Computed values

Crystal  Space group  Case  Method  Remark  Result
Rh₂ZnAl  P4/mmm  -  PET-MAD-S 1.6 (machine-learned potential)  -  heat of formation -0.86 eV atom⁻¹
Co₂NiCu₃Sn₆  R3̄  at 4 GPa  PET-OMAD-S (machine-learned potential)  -  softest optical mode frequency at q = 0 (negative if unstable) 79.37 cm⁻¹
La₂OTeS  Ima2  -  MACE-MPA-0 (machine-learned potential)  -  volume 25.4 Å³/atom
KIrS₂  R3m  -  DFT-PBEsol  doubtful  static dielectric constant ε0 10.8